First-principles data

| compound | symmetry | case | theory | electron affinity [eV] |
|---|---|---|---|---|
| (112̄0) Ca1 O6 Sn1 Te1 surface | P312, #149 | 10.6 Å thick film | r2SCAN+D3(BJ)-ATM | 5.03 |